Q: What does r2SCAN give for Tb₂AlGe₃ (Pnma, orthorhombic)?
A: The DOS at the Fermi level is 0.36 per eV per atom.

Q: What does r2SCAN give for SrMgPd2Ga4 (R-3m)?
A: The DOS at the Fermi level is 0.36 per eV per atom.

Task: estimate the r2SCAN result for PuCoC₂ (Amm2, orthorhombic).
Answer: DOS at the Fermi level 0.32 per eV per atom

Task: estimate the r2SCAN result for Sr₂PdH₆ (I4/mmm, tetragonal).
Answer: DOS at the Fermi level 0.067 per eV per atom

Q: What does r2SCAN give for BaMg9Rh2 (I41/amd)?
A: The DOS at the Fermi level is 0.50 per eV per atom.

Q: What does r2SCAN give for HfTa₂Ru (Immm, orthorhombic)?
A: The DOS at the Fermi level is 0.45 per eV per atom.

Task: estimate the r2SCAN result for ordered Hf₁.₅Zr₀.₅Ru (P4/mmm, tetragonal).
Answer: DOS at the Fermi level 0.57 per eV per atom

Task: estimate the r2SCAN result for Y₂AuZn₅ (Cmcm, orthorhombic).
Answer: DOS at the Fermi level 0.48 per eV per atom

Q: What does r2SCAN give for Cu₂PS₃ (Imm2, orthorhombic)?
A: The DOS at the Fermi level is 0.18 per eV per atom.

Task: estimate the r2SCAN result for Cu₅Au₂Zn₄ (C2/m, monoclinic).
Answer: DOS at the Fermi level 0.27 per eV per atom

Task: estimate the r2SCAN+rVV10 result for BaZnAs (C2/m, monoclinic).
Answer: DOS at the Fermi level 0.059 per eV per atom

Task: estimate the r2SCAN result for Sr₂Pt₃AuSi₄ (P4̄m2, tetragonal).
Answer: DOS at the Fermi level 0.38 per eV per atom